Calculated properties

compound, symmetry, system, theory, remark, result
amorphous In-Ga-Zn-O (In:Ga:Zn = 1:1:2), -, "Ga atom (neighbours O at 1.83, 1.83 and 1.85 Å; nearest metal Zn at 2.88 Å; 1.82 Å from the defect) with the most spin in its sphere at an O vacancy (charge +1; the missing O was bonded to 1 In and 2 Ga; nearest metals Ga at 1.8 Å, Ga at 1.8 Å, In at 2.3 Å, Zn at 3.1 Å and Ga at 3.4 Å)", LAK on r2SCAN geometries, not checked against measurements; a learned potential made the glass; the isotropic part lacks core polarization; this form is never the stable one in HSE06, ⁶⁹Ga isotropic hyperfine coupling constant 860 MHz; principal value of A(⁶⁹Ga) with the smallest magnitude 807 MHz; intermediate-magnitude ⁶⁹Ga A-tensor principal component 810 MHz; largest-magnitude principal component of the gallium-69 hyperfine interaction 962 MHz
the gas-phase oxidative addition MoCp2 + SiH2Cl2 → MoH(SiHCl2)Cp2, -, -, transition-state theory with Eckart tunneling on ωB97M-V//ωB97X-D3(BJ), "this method missed its lab check on rates; needs a change of spin, so may be far slower; may be far slower at low pressure", decadic logarithm of the infinite-pressure rate coefficient in cm³ s⁻¹ molecule⁻¹ for the triplet route at 100 °C -17.4; decadic logarithm of the infinite-pressure rate coefficient in cm³ s⁻¹ molecule⁻¹ for the triplet route at 200 °C -17.0; decadic logarithm of the infinite-pressure rate coefficient in cm³ s⁻¹ molecule⁻¹ for the triplet route at 300 °C -16.6; decadic logarithm of the infinite-pressure rate coefficient in cm³ s⁻¹ molecule⁻¹ for the triplet route at 400 °C -16.3
β-Si₃N₄, "P6₃/m, #176", point defect Ir(Si), r2SCAN, this charge state isn't settled, Bader charge of the Ir atom in charge state -1 1.04 e
Ta(NH)Br₂* → TaBr₂* + NH* on the N-terminated ε-TaN(101̄1) surface, -, -, RPBE//rev-vdW-DF2, the saddle has no imaginary mode on a rigid slab, energy barrier for the surface reaction from the adsorbed initial state 1.03 eV
regular gallium-oxygen bond near the interface of amorphous HfO₂ on amorphous InGa₃Zn₂O₈, -, "2.2 Å into the amorphous InGa3Zn2O8 from interface 1, total charge 0, reaction: Ga-O + NH3 → Ga-NH2 + H-O", RPBE, one path at one site in one model; the products have a lower arrangement; not checked against measurements, ΔE = E_final − E_initial 0.91 eV
gas-phase reaction MoH2Cp2 → MoHCp2 + H, -, -, ωB97M(2)//PBE0-D3(BJ), not checked against measurements, reaction enthalpy at 298 K 290.4 kJ/mol
Y₃Au₂, "P4/mbm, #127", r2SCAN-relaxed structure, HSE06, -, ballistic conductance per unit area across the (001) plane 0.337 ×10¹⁵ S/m²; ballistic conductance per unit area across the (100) plane 0.271 ×10¹⁵ S/m²; ballistic conductance per unit area across the (110) plane 0.257 ×10¹⁵ S/m²; ballistic conductance per unit area across the (101) plane 0.331 ×10¹⁵ S/m²; ballistic conductance per unit area across the (111) plane 0.322 ×10¹⁵ S/m²
underdense amorphous InGaZnO₄ of density 5.24 g/cm³, -, "O atom (bonded to 1 In, 1 Ga and 2 Zn; 3.48 Å from the defect) at interstitial H (charge +1; as a hydroxyl; nearest metals Ga at 2.5 Å, Ga at 2.6 Å, Zn at 2.6 Å, In at 2.7 Å and Ga at 2.9 Å)", r2SCAN, "such values missed their lab check; a learned potential made the glass; the sign means little, as η is near 1", electric quadrupole coupling constant C_Q of the O-17 nucleus 3.21 MHz; ηQ 0.90
amorphous In-Ga-Zn-O (In:Ga:Zn = 1:3:6), -, "O atom (bonded to 1 In, 1 Ga and 1 Zn; 3.25 Å from the defect) at an O vacancy holding one H (charge +1; as H on metal; the missing O was bonded to 1 In, 1 Ga and 1 Zn; nearest metals Ga at 2.0 Å, Zn at 2.3 Å, In at 2.7 Å, Zn at 3.3 Å and Zn at 3.5 Å)", LAK on r2SCAN geometries, such values missed their lab check; a learned potential made the glass; includes a lasting rearrangement of the glass, electric quadrupole coupling constant C_Q of the O-17 nucleus 3.94 MHz
monoclinic HfO2, P21/c, "In on Hf's site, charge +1, spin 1, about C1 symmetry, nucleus: Hf with 7 O at 2.04 to 2.20 Å, 2.14 Å from the atom with the most spin", PBEsol on HSE06 geometries, "a lower, rearranged state exists; the isotropic part lacks core polarization", isotropic component of the ¹⁷⁷Hf hyperfine tensor -6.94 MHz; axial part (A∥ − A_iso)/2 of the ¹⁷⁷Hf hyperfine tensor -0.19 MHz
reaction CH2NH* → CHNH* + H* on Si-terminated ZrSi2(021) (axes c < a < b), -, -, harmonic transition-state theory on r2SCAN+rVV10//rev-vdW-DF2, the same calculation in rev-vdW-DF2 missed its lab check on barriers, "decadic logarithm of the forward rate coefficient in s⁻¹ at 200 °C 3.9; decadic logarithm of the forward rate coefficient in s⁻¹ at 300 °C 5.5; decadic logarithm of the forward rate coefficient in s⁻¹ at 400 °C 6.7; log10 kb (s⁻¹ per site, unit coverages) at 300 °C 3.4; log₁₀ of the surface reaction probability per collision from the gas phase at 300 °C 0.0"
gaseous CHF2CHF2, -, "name: 1,1,2,2-tetrafluoroethane", CCSD(T)//ωB97X-D3(BJ), not checked against measurements; the ion is at best metastable, EA_ad (anion is a loosely bound fragment complex) -0.53 eV; VDE of the anionic complex of weakly interacting fragments 4.41 eV
amorphous In-Zn oxide (In:Zn = 1:3), -, "O atom (bonded to 4 Zn at 1.89 to 2.02 Å), defect-free, quenched sample 3", LAK on r2SCAN geometries, such values missed their lab check; a learned potential made the glass, electric quadrupole coupling constant C_Q of the O-17 nucleus 1.85 MHz
free pair of neutral argon and bromine atoms, -, "collision treated classically, repulsive wall only, lowest state found, as a function of relative translational energy", scalar-relativistic r2SCAN, not checked against measurements, transport cross section at 100 eV 4.09 Å²; transport cross section at 300 eV 2.39 Å²; transport cross section at 1000 eV 1.14 Å²; transport cross section at 3000 eV 0.551 Å²
Ru(0001) (clean surface), -, "reaction Hf(NMe2)4 → Hf(NMe2)3* + NMe2* (Hf(NMe2)4 = tetrakis(dimethylamido)hafnium) at a full inhibitor layer of butylphosphonic acid (bound by BuPO3H2 → PC4H10O3* + ½ H2; 5.7 per nm²), less one molecule per cell,, at a gas pressure of 10 Pa, in a 1.57 nm² simulation cell", transition-state theory on optB88-vdW//r2SCAN+rVV10, "not checked against measurements; a surface atom is drawn up, over an unknown barrier; from a constrained structure, not a true saddle; the final products' energy is unknown; the reference layer relaxed to a lower form; with estimated vibrations", "log10 of the net turnover frequency in s⁻¹ at 150 °C, neglecting competing reactions -72.3; log10 of the net turnover frequency in s⁻¹ at 250 °C, neglecting competing reactions -59.7; log10 of the net turnover frequency in s⁻¹ at 350 °C, neglecting competing reactions -51.2"
CuCl₂(001) facet, -, "reaction Cu* + 2 Cl* + NMe3(g) → Cu vacancy + CuCl2(NMe3)(g) at a top Cu atom (originally bonded to 4 Cl), surface area of 1.67 nm² per cell", rev-vdW-DF2//r2SCAN+rVV10, not checked against measurements; a lower magnetic state may exist; its electronic state is in doubt, net reaction energy per atom removed 1.53 eV
H at a subsurface interstitial site of Al(111), -, "2.0 H/nm², most stable site at a depth of 2.15–4.3 Å", rev-vdW-DF2, -, maximum host-atom displacement 0.16 Å; host-lattice strain energy 0.17 eV
"unsaturated bond on a Ga atom bonded to three N atoms, close to the interface of Si₃N₄ on the polar faces of Al₀.₂₅Ga₀.₇₅N", -, "0.6 Å into the Al0.25Ga0.75N from interface 1, the metal face, (0001), of Al0.25Ga0.75N against Si3N4, total charge 0, reaction: Ga• + H2 → Ga-H + H", RPBE, "one path at one site in one model; the released atom ends up bonded, not free; an end point may not be fully relaxed; not checked against measurements", "final-state energy on the reaction path, measured from the unreacted neutral dangling bond and isolated H₂ 1.38 eV; ΔE_rxn (separated reactants → separated products) 1.33 eV"
an isolated pair of neutral Sc and Au atoms, -, "lowest electronic state found, spin-unrestricted", scalar-relativistic ωB97M-V, unlike r2SCAN's, net number of unpaired electrons at 0.3 Å 0.00; net number of unpaired electrons at 1.8 Å 0.00; net number of unpaired electrons at 2 Å 0.00
*CH₃I → *CH₃ + *I on the Co/Si-terminated CoSi(100) facet, -, -, harmonic transition-state theory on optB88-vdW//rev-vdW-DF2, the same calculation in rev-vdW-DF2 missed its lab check on barriers, "decadic logarithm of the forward rate coefficient in s⁻¹ at 200 °C 7.3; decadic logarithm of the forward rate coefficient in s⁻¹ at 300 °C 8.2; decadic logarithm of the forward rate coefficient in s⁻¹ at 400 °C 8.8; log10 kb (s⁻¹ per site, unit coverages) at 300 °C -0.1; log₁₀ of the surface reaction probability per collision from the gas phase at 300 °C 0.0"
quartz (SiO₂), "P3₂21, #154", "(Va(O)–F(O)) defect complex, ground-state configuration in each charge state", HSE06, the supercell may bias an open shell's anisotropy; its two charges lie on unlike sites or axes; not checked against measurements, "ε(0/-1) − E_VBM at ΔV/V = -1.5% (hydrostatic) 5.430 eV; ε(0/-1) − E_VBM at ΔV/V = +1.5% (hydrostatic) 5.533 eV; (0/-1) charge transition level above the VBM at -2% biaxial strain in the (001) plane 5.397 eV; (0/-1) charge transition level above the VBM at +2% biaxial strain in the (001) plane 5.634 eV; (0/-1) charge transition level above the VBM at -1% strain under uniaxial stress along [100], most favorable defect orientation 5.460 eV; (0/-1) charge transition level above the VBM at +1% strain under uniaxial stress along [100], most favorable defect orientation 5.495 eV"
*Ti(NH₃)Br₄ → *Ti(NH₃)Br₃ + *Br on the N/Ti-terminated TiN(100) facet, -, -, rev-vdW-DF2, -, Ti-Br bond length in the transition state (breaking bond) 3.84 Å; modulus of the imaginary harmonic frequency of the transition structure on a rigid slab 40 cm^-1; net Bader charge of the adsorbate at the transition state -0.86 e; ZPE(TS) − ZPE(reactant state) -0.01 eV
HCHO(ads) on Mo₃Si(110) with Si termination, -, -, r2SCAN+rVV10//rev-vdW-DF2, the same calculation in rev-vdW-DF2 missed its lab check, "adsorption energy (negative values indicate binding) -1.38 eV; formation energy (gas-phase references: CH₄, H₂O, H₂) 1.23 eV"
LiF (bulk), Fm-3m, etch reaction LiF(s) + H2(g) → LiH(g) + HF(g), r2SCAN+rVV10, -, net reaction energy per atom removed 5.14 eV